DFT-r2SCAN predicts that a Si dangling bond (backed by three Si, a centre of the Pb family) near the interface of SiO2 on Si0.75Ge0.25(110) pseudomorphic to Si (0.7 Å into the Si0.75Ge0.25 from interface 2, total charge -1, reaction: Si-H + H in a bond of the channel → bare Si + H2) (remark: one path at one site in one model; the bonds that change differ from those named; the same calculation in HSE06 missed its lab check) has an energy of the initial state relative to the neutral dangling bond alone, H2 in the gas and an electron at the conduction edge of Si0.75Ge0.25 of 0.81 eV and an energy of the final state relative to the neutral dangling bond alone, H2 in the gas and an electron at the conduction edge of Si0.75Ge0.25 of 0.62 eV.